RuIr2Co (I4/mmm), (100) surface, 3.7 Å film; DFT-r2SCAN (remark: doubtful: it includes the strain energy of another functional's geometry); surface formation energy: 2.88 J m-2
C2N2Nb3Zr(110) surface (P4/mmm, No. 123), 11.1 Å thin film; PET-OMat-S (machine-learned potential); surface formation energy: 1.06 J m-2
NpAsTe (P4/nmm), (100) surface, 8.1 Å film; DFT-PBEsol; surface formation energy: 1.06 J m-2
HfTiMoCu (P4mm), (110) surface, 6.9 Å film; MACE-MPA-0 (machine-learned potential); surface formation energy: 1.94 J m-2